Simulation summary

With r2SCAN+rVV10, we obtain for one Kr atom in amorphous SiO2 network averaging 1/6 OH group per Si atom (model stoichiometry Si36O75H6) (at the bottleneck of one cell, in a ring of 10 Si and 10 O atoms, centered 0.55 Å from the nearest atom of the unperturbed glass, shortest contact Kr–H 2.52 Å) (remark: not checked against measurements; the glass is a bond-switching model) a barrier to permeation (highest point of the easiest path through the glass, relative to the free gas) of 2.22 eV, a barrier to diffusion (highest point of the easiest path through the glass, relative to the lowest site) of 2.51 eV and a zero-point correction to the barrier to permeation of 0.02 eV.

Calculations on one Xe atom in Si27C18O45H54 model of porous organosilicate glass (SiCOH) with two methyls for every three silicon atoms with PBE0-D3(BJ) on r2SCAN+rVV10 geometries (remark: not checked against measurements; the glass is a bond-switching model; in some cells the gas only turns or shifts at the saddle, or one of the path's saddles is unconfirmed, so the barrier may be too low, or the top is approximate, as no saddle converged) yield a barrier to permeation (highest point of the easiest path through the glass, relative to the free gas, median over 5 cells) of -0.13 eV and a barrier to diffusion (highest point of the easiest path through the glass, relative to the lowest site, median over 5 cells) of 0.21 eV.

With PBE0-D3(BJ) on r2SCAN+rVV10 geometries, we obtain for one H2O molecule in borophosphosilicate glass with three B and two P to 14 Si (modelled as Si28B6P4O75) (remark: not checked against measurements; the glass is a bond-switching model; in some cells a lower path may be missing) a barrier to permeation (highest point of the easiest path through the glass, relative to the free gas, median over 5 cells) of 0.13 eV and a barrier to diffusion (highest point of the easiest path through the glass, relative to the lowest site, median over 5 cells) of 0.92 eV.

Calculations on one NO molecule in hydrogenated silicon nitride glass (SiN:H, H atomic fraction 20%) represented by Si44N62H26 (at the bottleneck of one cell, in a ring of 9 Si and 9 N atoms, centered 1.69 Å from the nearest atom of the unperturbed glass, shortest contact O–H 1.93 Å) with r2SCAN+rVV10 (remark: not checked against measurements; the glass is a bond-switching model; the search can miss sites where the gas takes an electron or reacts; for the intact gas, which may also react with the glass) yield a barrier to permeation (highest point of the easiest path through the glass, relative to the free gas) of 0.52 eV and a zero-point correction to the barrier to permeation of 0.05 eV.

With PBE0-D3(BJ) on r2SCAN+rVV10 geometries, we obtain for one CO2 molecule in densified a-SiO2 (diffusion bottleneck of a single cell, in an Si8O8 ring, centered 2.11 Å from the closest atom of the guest-free glass, closest contact d(C–O) = 2.43 Å) (remark: not checked against measurements; the glass is a bond-switching model; a lower path may be missing) a barrier to permeation (highest point of the easiest path through the glass, relative to the free gas) of 2.48 eV and a barrier to diffusion (highest point of the easiest path through the glass, relative to the lowest site) of 2.56 eV.

With rev-vdW-DF2 on r2SCAN+rVV10 geometries, we obtain for one HF molecule in methyl-terminated OSG (SiCOH) with Me/Si = 1.0 (Si22C22O33H66 cell) (single-cell bottleneck, center-to-nearest-atom distance 1.32 Å in the pristine glass, closest approach 1.54 Å between H and O) (remark: not checked against measurements; the glass is a bond-switching model; a lower path may be missing) a barrier to permeation (highest point of the easiest path through the glass, relative to the free gas) of -0.04 eV and a barrier to diffusion (highest point of the easiest path through the glass, relative to the lowest site) of 0.45 eV.

With PBE0-D3(BJ) on r2SCAN+rVV10 geometries, we obtain for one NH3 molecule in hydrogenated amorphous silicon carbide (SiC:H) with 42% H (modelled as Si40C44H60) (at one cell's bottleneck, in a ring of 9 Si and 9 C atoms, centred 1.63 Å from the nearest atom of the undisturbed glass, closest contact H to H 1.81 Å) (remark: not checked against measurements; the glass is a bond-switching model) a barrier to permeation (highest point of the easiest path through the glass, relative to the free gas) of 1.12 eV and a barrier to diffusion (highest point of the easiest path through the glass, relative to the lowest site) of 1.60 eV.

With r2SCAN+rVV10, we obtain for one H2 molecule in hydrogenated amorphous silicon carbonitride (SiCN:H) with 21% H (modelled as Si46N32C26H28) (at one cell's bottleneck, in a ring of 11 Si, 5 C and 6 N atoms, centred 1.87 Å from the nearest atom of the undisturbed glass, closest contact H to H 1.88 Å) (remark: not checked against measurements; the glass is a bond-switching model; for the intact gas, which may also react with the glass) a barrier to permeation (highest point of the easiest path through the glass, relative to the free gas) of 0.23 eV, a barrier to diffusion (highest point of the easiest path through the glass, relative to the lowest site) of 0.39 eV and a zero-point correction to the barrier to permeation of 0.11 eV.

Calculations on one CH4 molecule in phosphosilicate glass with one P to eight Si (modelled as Si32P4O74) (at one cell's bottleneck, in a ring of 9 Si, 1 P and 10 O atoms, centred 2.12 Å from the nearest atom of the undisturbed glass, closest contact H to O 2.07 Å) with PBE0-D3(BJ) on r2SCAN+rVV10 geometries (remark: not checked against measurements; the glass is a bond-switching model) yield a barrier to permeation (highest point of the easiest path through the glass, relative to the free gas) of 1.28 eV and a barrier to diffusion (highest point of the easiest path through the glass, relative to the lowest site) of 1.64 eV.

With r2SCAN+rVV10, we obtain for one Ar atom in Si3N4 glass (single-cell bottleneck, center-to-nearest-atom distance 1.92 Å in the pristine glass, closest approach 2.36 Å between Ar and N) (remark: not checked against measurements; a learned potential made the glass; bonds of the glass change; the gas only turns or shifts at the saddle; counted from a lower form of the glass; a lower path may be missing) a barrier to permeation (highest point of the easiest path through the glass, relative to the free gas) of 8.32 eV, a barrier to diffusion (highest point of the easiest path through the glass, relative to the lowest site) of 6.90 eV and a zero-point correction to the barrier to permeation of 0.04 eV.

With r2SCAN+rVV10, we obtain for one N2 molecule in amorphous sp²-bonded BN (at one cell's bottleneck, in a ring of 8 B and 8 N atoms, centred 2.1 Å from the nearest atom of the undisturbed glass, closest contact N to B 1.97 Å) (remark: not checked against measurements; the glass is a bond-switching model; for the intact gas, which may also react with the glass) a barrier to permeation (highest point of the easiest path through the glass, relative to the free gas) of 1.60 eV, a barrier to diffusion (highest point of the easiest path through the glass, relative to the lowest site) of 1.56 eV and a zero-point correction to the barrier to permeation of 0.06 eV.

With r2SCAN+rVV10, we obtain for one Xe atom in organosilicate glass (SiCOH) with CH2 as a quarter of its bridges (modelled as Si32C16O48H32) (remark: not checked against measurements; the glass is a bond-switching model) a barrier to permeation (highest point of the easiest path through the glass, relative to the free gas, median over 5 cells) of 1.41 eV, a barrier to permeation with zero-point energy (highest point of the easiest path through the glass, relative to the free gas, median over 5 cells) of 1.43 eV, a barrier to diffusion (highest point of the easiest path through the glass, relative to the lowest site, median over 5 cells) of 1.61 eV and a barrier to diffusion with zero-point energy (highest point of the easiest path through the glass, relative to the lowest site, median over 5 cells) of 1.62 eV.

With PBE0-D3(BJ) on r2SCAN+rVV10 geometries, we obtain for one Xe atom in amorphous hydrogenated carbon (a-C:H) containing 36 at.% hydrogen (C96H54 model) (passing through the 24-membered carbon ring at one cell's bottleneck, centered 1.79 Å from the nearest atom of the glass before gas insertion, closest approach Xe to H 2.27 Å) (remark: not checked against measurements; the glass is a bond-switching model) a barrier to permeation (highest point of the easiest path through the glass, relative to the free gas) of 3.12 eV and a barrier to diffusion (highest point of the easiest path through the glass, relative to the lowest site) of 3.37 eV.

Calculations on one NH3 molecule in SiBCN (amorphous, 8 at% H, model formula Si28B24N54C8H10) (single-cell bottleneck, center-to-nearest-atom distance 1.35 Å in the pristine glass, closest approach 1.63 Å between N and H) with rev-vdW-DF2 on r2SCAN+rVV10 geometries (remark: not checked against measurements; the glass is a bond-switching model; for the intact gas, which may also react with the glass; the gas only turns or shifts at the saddle; the barrier is only a lower bound for its path; a lower path may be missing) yield a barrier to permeation (highest point of the easiest path through the glass, relative to the free gas) of 0.67 eV and a barrier to diffusion (highest point of the easiest path through the glass, relative to the lowest site) of 2.37 eV.

With PBE0-D3(BJ) on r2SCAN+rVV10 geometries, we obtain for one H2 molecule in SiCO glass without hydrogen (carbon content 9 at.%, represented by Si42C10O64) (closest guest–host pair H···O at 2.49 Å, in one cell's bottleneck, bounded by a ring of 12 Si, 1 C and 11 O and centred 2.84 Å from the nearest atom of the glass without the guest) (remark: not checked against measurements; the glass is a bond-switching model) a barrier to permeation (highest point of the easiest path through the glass, relative to the free gas) of -0.09 eV and a barrier to diffusion (highest point of the easiest path through the glass, relative to the lowest site) of 0.06 eV.

Calculations on one Ne atom in amorphous SiOCN with 11% H (modelled as Si40O40N18C10H14) (at one cell's bottleneck, in a ring of 9 Si, 1 C, 3 N and 5 O atoms, centred 2.07 Å from the nearest atom of the undisturbed glass, closest contact Ne to H 2.28 Å) with r2SCAN on r2SCAN+rVV10 geometries (remark: not checked against measurements; the glass is a bond-switching model) yield a barrier to permeation (highest point of the easiest path through the glass, relative to the free gas) of 0.46 eV and a barrier to diffusion (highest point of the easiest path through the glass, relative to the lowest site) of 0.52 eV.

With r2SCAN on r2SCAN+rVV10 geometries, we obtain for one H2O molecule in FSG (SiOF) with 7 at.% F (modeled as Si36F8O68) (diffusion bottleneck of a single cell, in an Si11O11 ring, centered 1.96 Å from the closest atom of the guest-free glass, closest contact d(H–O) = 2.30 Å) (remark: not checked against measurements; the glass is a bond-switching model) a barrier to permeation (highest point of the easiest path through the glass, relative to the free gas) of 0.11 eV and a barrier to diffusion (highest point of the easiest path through the glass, relative to the lowest site) of 0.44 eV.

With r2SCAN+rVV10, we obtain for one Kr atom in organosilicate glass (SiCOH) with one methyl group to three Si (modelled as Si30C10O55H30) (at one cell's bottleneck, centred 1.52 Å from the nearest atom of the undisturbed glass, closest contact Kr to H 2.78 Å) (remark: not checked against measurements; the glass is a bond-switching model) a barrier to permeation (highest point of the easiest path through the glass, relative to the free gas) of 0.10 eV, a barrier to diffusion (highest point of the easiest path through the glass, relative to the lowest site) of 0.36 eV and a zero-point correction to the barrier to permeation of 0.01 eV.